First-principles data

At the PBEsol level, Sn3Ge2SiN8 (C2/m) (-1% uniaxial strain along [001]) shows a conduction-band effective mass of 0.16 m₀.
At the MACE-MPA-0 (machine-learned potential) level, Sn3Sr2BaO9 (#65) shows a ΔEf of -2.34 eV atom⁻¹.
According to GFN1-xTB (tight binding), GaIn2P3 (#156) has an elastic modulus C44 of 26.40 GPa.
According to LDA, SnCoCu2Te4 (#5) has a magnetization M of 0.00 μ_B/atom.
According to PBE, ordered CdSe0.5Te0.5 (#160) has a calculated bandgap of 0.26 eV.
At the PBEsol level, TaTiBa2O6 (#123) ((100) in-plane biaxial strain of +2.4%) shows a c-axis lattice parameter of 8.287 Å, a D_calc of 7.287 g/cm^3, an average nearest-neighbour interatomic distance of 2.176 Å, a shortest O nearest-neighbour distance of 1.993 Å, a maximum distance from O to its first-shell neighbors of 2.113 Å and an out-of-plane strain ε⊥ for the (100) orientation of -1.265 %.
According to PBEsol, Zn2STe (P3m1) (-0.75% uniaxial strain along [1-100]) has a calculated bandgap of 0.16 eV. Experimentally, unstrained ZnS0.5Te0.5 (alloy) has a band gap of 2.36 eV.
At the PBEsol level, Nb2Ti2CN3 (#47) shows an atomic volume of 10.1 Å³ per atom.
According to PBEsol, AuCuSn2 (P-3m1) (+2.4% uniaxial strain along [0001]) has a D(E) averaged from about 0.2 eV below to about 0.2 eV above EF of 0.331 states/eV per atom, a mean Fermi velocity ⟨vF⟩ of 11.33 10⁵ m/s and a ΔE vs. the undeformed cell of 4.433 meV atom⁻¹.
At the MS2 level, CoRh (#187) ((0001) in-plane biaxial strain of -2%) shows a magnetization M of 1.32 μ_B/atom.
At the r2SCAN level, WTaCN (Pm) (+3% biaxial strain in the (001) plane) shows an atomic volume of 11.2 Å³ per atom.
At the SevenNet-l3i5 (machine-learned potential) level, Ge6SSe5 (#10) shows an atomic volume of 22.5 Å³ per atom.
At the PBE level, Ga2NP (#156) (remark: without LO-TO splitting) shows a highest-frequency Γ mode without LO–TO splitting of 541 cm⁻¹.
According to HSE06, a sheet of Sc2SeTe2 has a calculated Eg^dir of 2.042 eV.
At the r2SCAN level, Ag3AsS3 (#15) (under uniaxial strain of -2% in the [001] direction) shows a conduction-band effective mass of 0.96 m₀.
According to PET-MAD-S 1.6 (machine-learned potential), Zr4AlN3 (P63/mmc) (remark: without LO-TO splitting) has a highest-frequency Γ mode without LO–TO splitting of 508 cm⁻¹.
According to PBEsol, NbTiSr2O6 (#123) has a ΔEf of -3.12 eV atom⁻¹.
According to PET-OMAD-S (machine-learned potential), Ta2TiVC4 (C2/m) (+1.2% uniaxial strain along [010]) has an atomic volume of 10.2 Å³ per atom.
According to PW91, a sheet of Mo2ReS3Se3 (-2% biaxial strain in its plane) has a calculated bandgap of 0.00 eV.
According to PBE, a 2D slab of Sn2ZrSSe5 has a calculated bandgap of 0.28 eV.
At the SCAN level, NbTa2ZrN4 (#156) shows a D(E) averaged from about 0.2 eV below to about 0.2 eV above EF of 0.411 states/eV per atom.
At the PBE level, InSc3Y3N7 (#160) shows a conduction-band effective mass of 0.33 m₀.
At the PBE level, Heusler SnAg2Li (#225) shows a D(E) averaged from about 0.2 eV below to about 0.2 eV above EF of 0.240 states/eV per atom and a mean Fermi velocity ⟨vF⟩ of 11.60 10⁵ m/s.
At the PBEsol level, Mo2CoPtSi2 (R-3m) shows a D_calc of 8.850 g/cm^3, an average nearest-neighbour interatomic distance of 2.412 Å, an a of 4.169 Å, a c-axis lattice parameter of 18.78 Å and a mean distance between the platinum site and the 8 closest atoms of 2.514 Å.
At the PBEsol level, Ba3B2As4 (P212121) (at 2 GPa) shows a conduction-band effective mass of 0.61 m₀.
At the PBEsol level, rock-salt LaAs (#225) shows a G_VRH of 42.31 GPa, a modulus of elasticity (Hill average) of 106.0 GPa, an elastic modulus C11 of 169.8 GPa, an elastic modulus C12 of 22.32 GPa, an elastic modulus C44 of 28.66 GPa and a ν (Hill average) of 0.253.
At the PBE level, CrMo3B3 (#63) shows a magnetization M of 0.00 μ_B/atom.
According to PBE, Mn2Ni3Pd3N2 (#99) has a magnetization M of 1.01 μ_B/atom.
According to PET-OMat-S (machine-learned potential), TaYO4 (#115) has a minimum optical phonon frequency ω_min at the Γ point (imaginary modes negative) of -160.5 cm⁻¹.
According to GW (G0W0@PBE), 4H-SiC (P = 10 GPa) has a calculated Eg^dir of 4.316 eV. Experiment gives SiC (cubic, F-43m) at ambient pressure a smallest direct gap of 6.0 eV (300 K).
At the AM05 level, ordered CuGa0.5Al0.5O2 (#164) (remark: doubtful) shows a hole effective mass (harmonic mean over directions) of 5.046 m₀.
At the PBE+D3(BJ) level, ordered PtS0.5Se1.5 (#1) shows a D(E) averaged from about 0.4 eV below to about 0.4 eV above EF of 0.229 states/eV per atom and a ΔE relative to the Pm configuration of 0.420 meV atom⁻¹.